Compound & Symmetry & System & Theory & Remark & Result \\
\hline
CaTi₂O₅ & Pbam & Ti_Ca defect & r2SCAN with HSE06 band edges & further charges may be stable & ZPL position for electron capture by a center of charge +3 3.19 eV; lattice reorganization energy λ (e⁻ capture, initial q = +3) 1.31 eV; mean phonon energy E_ph for capture of an electron by the +3 charge state 59 meV; lower bound to the Huang-Rhys S factor for electron capture at a centre in charge state +3 22.1; classical ΔE_b for nonradiative electron capture at charge +3 0.68 eV; emission peak energy for radiative electron capture in charge state +3 1.88 eV \\
BaSm₂PtO₅ & P4/mbm & vanadium atom occupying a platinum lattice site & r2SCAN with HSE06 band edges & - & PL FWHM (300 K, hole capture, initial charge 0) 0.59 eV \\
Hg₂ZnS₃ & Cmc2₁ & Hgᵢ defect & HSE06 & further charges may be stable & (2+/1+) level relative to the valence band maximum 1.23 eV; (2+/1+) level's depth below the conduction band minimum 0.02 eV; (1+/0) level relative to the valence band maximum 1.26 eV; (1+/0) level's depth below the conduction band minimum 0.00 eV \\
monoclinic ZrO₂ & P2₁/c & Ge_Zr–N_O & HSE06 & - & (4+/3+) level relative to the valence band maximum 1.06 eV; (4+/3+) level's depth below the conduction band minimum 4.15 eV; (3+/1+) level relative to the valence band maximum 2.11 eV; (3+/1+) level's depth below the conduction band minimum 3.10 eV; (1+/1−) level relative to the valence band maximum 2.19 eV; (1+/1−) level's depth below the conduction band minimum 3.02 eV \\
Mo₄O₁₁ & Cc & - & r2SCAN+U & - & magnetic moment 0.03 Bohr magnetons per atom \\
NaZn(SO₄)F & C2/c & (100) face, top layer O, then O and NaZnSF, from the bulk band edges & r2SCAN & - & ionisation energy 7.74 eV \\
Hf₇ZrO₁₆ & P1̄ & (113̄) face, top layer 4 O, then 4 O and 4 O & r2SCAN & - & theoretical band gap energy at the crystal face 4.12 eV \\
Bi₂S₀.₃₁₂Se₂.₆₈₈ & Pnma & statistically disordered mixed crystal & r2SCAN+rVV10 & - & volume per atom 28.1 Å3/atom \\
Ba₃Ga₃Si & Imm2 & (101) face, top layer half a layer of Ba, then Ga, Ba and Ga & r2SCAN & - & WF 2.39 eV \\
Hf₅Te₄ & I4/m & - & r2SCAN & - & E_f -0.72 eV atom⁻¹ \\
SiC & P3m1 & V on Si's site, site 1b at 1/3 2/3 0.6 & r2SCAN with HSE06 band edges & - & PL FWHM (300 K, hole capture, initial charge 0) 0.42 eV \\
CaNiSn₂ & Cmcm & (100) face, top layer CaNiSn₂, then CaNiSn₂ & r2SCAN & - & outward relaxation of surface Ca atoms relative to the slab center -0.03 Å; outward relaxation of surface Ni atoms relative to the slab center -0.22 Å; outward relaxation of surface Sn atoms relative to the slab center 0.18 Å \\
MgZnO₂ & P3m1 & V_O defect, Wyckoff position 1a (0, 0, 0.61) & DD-RSH-CAM & further charges may be stable & (2+/1+) level relative to the valence band maximum 3.39 eV; (2+/1+) level's depth below the conduction band minimum 2.04 eV; (1+/0) level relative to the valence band maximum 3.43 eV; (1+/0) level's depth below the conduction band minimum 2.00 eV \\
Cd₇ZnTe₈ & F4̄3m & (210) face, top layer half a layer of Cd, then Te, from the bulk band edges & HSE06 & - & electron affinity (EA) 4.21 eV \\
phenakite-type Li₂BeF₄ & - & (213̄1) face, top layer Li, then Li and 3 F & r2SCAN & - & surface energy σ 0.50 J m-2 \\
CaSn₂F₆ & P1̄ & Fᵢ defect, at the chemical potential limit most favorable to the defect & r2SCAN+rVV10 with HSE06 band edges & - & formation energy ΔE_f with the Fermi level at the center of the bandgap 0.78 eV \\